Computed values

r2SCAN+rVV10 predicts that CaN₃Sr₇ in P3m1, trigonal has a theoretical band-gap energy of 0.00 eV.
HSE06 predicts that a randomly substituted solid solution of SiGeON₂ in Cmc2₁, orthorhombic has a theoretical band-gap energy of 5.36 eV.
HSE06 gives a randomly substituted solid solution of HfSTe in P3̄m1, trigonal a theoretical band-gap energy of 0.64 eV.
r2SCAN+rVV10 predicts that InScSe₂ in R3m, rhombohedral has a theoretical band-gap energy of 0.07 eV.
r²SCAN predicts that rock-salt tantalum carbide has a theoretical band-gap energy of 0.00 eV.
r2SCAN+rVV10 predicts that Br₈Ge₂InRb in P1̄, triclinic has a theoretical band-gap energy of 2.18 eV.
r²SCAN gives YAlO3 in Pnma a theoretical band-gap energy of 6.26 eV.
HSE06 predicts that a random alloy of Cd0.486Zn0.514Te in F-43m has a theoretical band-gap energy of 1.89 eV.
HSE06 predicts that a randomly substituted solid solution of Al₀.₂₅Fe₀.₇₅F₃ in R3̄c, rhombohedral has a theoretical band-gap energy of 5.44 eV.
HSE06 predicts that a randomly substituted solid solution of As₂S₁.₈₇₅O₁.₁₂₅ in P2₁/c, monoclinic (remark: The cell didn't keep the structure that is given, since its atoms moved up to 1.7 Å from their sites and it was strained by 7%, so its values are those of a distorted form) has a theoretical band-gap energy of 3.14 eV.
HSE06 predicts that a randomly substituted solid solution of GaAs₀.₈₈₉Sb₀.₁₁₁ in F4̄3m, cubic has a theoretical band-gap energy of 1.27 eV.
r²SCAN predicts that YbC₂ (ytterbium dicarbide) in I4/mmm, tetragonal has a theoretical band-gap energy of 0.00 eV.
HSE06 predicts that a randomly substituted solid solution of As₀.₅Ga₁.₅O₃ in C2/m, monoclinic (remark: The cell didn't keep the structure that is given, since its atoms moved up to 1.1 Å from their sites, so its values are those of a distorted form) has a theoretical band-gap energy of 3.30 eV.
HSE06 predicts that a random alloy of LaV0.5As0.5O4 in P21/c has a theoretical band-gap energy of 5.29 eV.
HSE06 gives a randomly substituted solid solution of Fe₀.₂₅Ni₀.₇₅TiO₃ in R3̄, rhombohedral a theoretical band-gap energy of 2.30 eV.
HSE06 gives a random alloy of Gd0.625Bi0.375VO4 in I41/amd a theoretical band-gap energy of 4.16 eV.
HSE06 predicts that a randomly substituted solid solution of HgTe₀.₅Se₀.₅ in P3₂21, trigonal has a theoretical band-gap energy of 1.15 eV.
HSE06 predicts that a randomly substituted solid solution of Sn₀.₇₅Mo₀.₂₅O₂ in P4₂/mnm, tetragonal has a theoretical band-gap energy of 1.30 eV.
r²SCAN predicts that YPd2Ge2 in I4/mmm has a theoretical band-gap energy of 0.00 eV.
HSE06 gives a random alloy of CoPt0.5Sn0.5F6 in R-3 a theoretical band-gap energy of 3.49 eV.
r2SCAN+rVV10 gives Bi2S6O21 in P-1 a theoretical band-gap energy of 4.98 eV.
HSE06 predicts that a randomly substituted solid solution of Ru₀.₂₅Al₃.₇₅C₃ in R3̄m, rhombohedral has a theoretical band-gap energy of 0.97 eV.
r²SCAN predicts that TaAs₂ (tantalum diarsenide) in C2/m, monoclinic has a theoretical band-gap energy of 0.00 eV.
HSE06 gives a randomly substituted solid solution of AlP₀.₆₃₆Sb₀.₃₆₄ in F4̄3m, cubic a theoretical band-gap energy of 1.53 eV.
r²SCAN gives Fr₂O₁₂W₃Zr in C2, monoclinic a theoretical band-gap energy of 3.40 eV.
HSE06 gives a randomly substituted solid solution of Mn₀.₁₂₅V₁.₈₇₅O₅ in Pmmn, orthorhombic a theoretical band-gap energy of 2.76 eV.
r²SCAN gives LaO₂₄Y₁₅ in C2, monoclinic a theoretical band-gap energy of 4.52 eV.
HSE06 predicts that a random alloy of Hg0.971Sr0.029Se in F-43m has a theoretical band-gap energy of 0.00 eV.
HSE06 predicts that a randomly substituted solid solution of Ir₀.₂₅Al₃.₇₅C₃ in R3̄m, rhombohedral has a theoretical band-gap energy of 1.00 eV.
HSE06 predicts that a randomly substituted solid solution of W₀.₃₈₁Zr₀.₆₁₉S₂ in P3̄m1, trigonal has a theoretical band-gap energy of 0.56 eV.
HSE06 predicts that a random alloy of CaV0.75Al1.25O4 in Pnma has a theoretical band-gap energy of 3.00 eV.
HSE06 gives a randomly substituted solid solution of Bi₀.₈₇₅Gd₀.₁₂₅VO₄ in I4₁/amd, tetragonal a theoretical band-gap energy of 3.89 eV.